Simulation summary

1. Ir4CuAl5 [#123]: HLE17 calculated band gap 0.00 eV
2. ZrPd6Zn [#123], neutral missing Zr atom (VZr), 32-atom cell, from the pure elements: r²SCAN+D3(BJ) formation energy 5.39 eV
3. Cd3HgSe3S [#38]: PET-OMat-S (machine-learned potential) bulk modulus 45 GPa
4. GaAlIn3BP6 [#8]: AK13 electron effective mass 0.49 electron masses
5. FeCo7Ni2 [P3m1]: HSE12s (remark: doubtful: the run may have ended in a false, metastable or unconverged electronic or spin state) density of states within about 0.4 eV of the Fermi level 0.339 states/eV per atom, spin polarisation near the Fermi level -41.20 %, largest spin moment on one atom 3.117 μB
6. W5Mo3 [#123], neutral missing W atom (VW) (site 2 of 3), 32-atom cell: HISS density of states within about 0.4 eV of the Fermi level 0.396 states/eV per atom
7. WCr, (001) film, about 12 Å thick: HISS work function 4.31 eV
8. YbAl2Si2 [#164]: r2SCAN volume 20.1 Å³ per atom
9. Hf2S3Se [#164], sheet, 1 layer: vdW-DF3-opt2 ionization energy 6.29 eV
10. InBSb2 [#156], (11-20)-oriented surface, 8.1 Å film: r2SCAN mean distance to the nearest neighbour 2.411 Å, distance between the film's outermost nuclei 7.383 Å, shortest distance between two atoms 2.241 Å
11. Heusler GdCu2In, (110)-oriented surface, 4.6 Å film: HSE06 (remark: doubtful: it includes the strain energy of another functional's geometry) surface energy 1.17 J/m²
12. Ga2PSb [#1], neutral P-on-Ga antisite defect (PGa) (site 5 of 6), 24-atom cell, from the pure elements: r²SCAN+D4+SOC (remark: doubtful: it includes the strain energy of another functional's geometry) formation energy 2.24 eV
13. Cs2PtH4 [#136], (100)-oriented surface, 15.2 Å film: PBEsol electron affinity 1.29 eV
14. Fe3Nb3SO11 [#1], close pair: PBEsol (remark: not the ground state) net spin moment of the cell 28 μB, largest spin moment on one atom 3.732 μB
15. Al2In13Ga9Se24 [#143], far pair: SG4 (remark: doubtful: it includes the strain energy of another functional's geometry) interaction energy of the pair (negative for attraction) -0.072 eV
16. CsRbLiSb [P21/m]: vdW-DF-C09 (remark: doubtful) hole mass (harmonic mean over directions) 2.049 m_e
17. Sr2PtH4 [#139], Pt-site Ag (AgPt), 1 in 5: WC (remark: doubtful: it includes the strain energy of another functional's geometry) substitution energy 1.41 eV
18. Fr2CdSe2 [#72], Cd-site Hg (HgCd), 1 in 6: r2SCAN lattice constant a 7.734 Å, lattice constant b 14.87 Å, lattice constant c 7.097 Å, mean distance from the doped site to its 4 nearest neighbours 2.733 Å, change in volume per atom 0.265 %
19. NbCrSi [#189], (10-10)-oriented surface, 11.4 Å film: PBEsol density of states within about 0.2 eV of the Fermi level 0.678 states/eV per atom, spin polarisation near the Fermi level -4.44 %, largest spin moment on one atom 1.763 μB
20. MgSc2CSn [#10]: HSE06 density of states within about 0.4 eV of the Fermi level 0.094 states/eV per atom
21. tetragonal PdO [P42/mmc], P substituting for O, 1 in 16: SevenNet-l3i5 (machine-learned potential) substitution energy 1.16 eV
22. CePtSi [#109]: TM density of states within about 0.2 eV of the Fermi level 1.694 states/eV per atom
23. Fe2Co4CGe2 [I4/mmm], (101) surface, 16.5 Å film: PBEsol density of states within about 0.2 eV of the Fermi level 0.958 states/eV per atom, spin polarisation near the Fermi level -13.20 %, largest spin moment on one atom 2.053 μB
24. Sr2LaSc3Sn2O12 [#146]: HSE06 formation energy -2.99 eV per atom